Calculated properties

Q: What does r²SCAN+rVV10 give for Cd2SbP2I (C2/c)?
A: The calculated density is 5.48 g/cm³, the decomposition energy ΔE_d (compound minus competing phases) is 14 meV/atom and the crystal binding energy relative to isolated atoms is 2.61 eV/atom.

Task: estimate the r²SCAN result for Na2PdSe2 (sodium palladium selenide) (No. 36).
Answer: calculated density 4.58 g/cm³, decomposition energy ΔE_d (compound minus competing phases) -38 meV/atom and crystal binding energy relative to isolated atoms 3.21 eV/atom

Q: What does r²SCAN give for CaPt2Si (calcium platinum silicide) (No. 140)?
A: The calculated density is 10.39 g/cm³, the decomposition energy ΔE_d (compound minus competing phases) is 338 meV/atom, the crystal binding energy relative to isolated atoms is 5.27 eV/atom and the DOS at the Fermi level is 0.23 per eV per atom.

Q: What does r²SCAN+rVV10 give for Sr4SiAs4 (I-42m) (no spin)?
A: The calculated density is 4.39 g/cm³ and the crystal binding energy relative to isolated atoms is 3.95 eV/atom.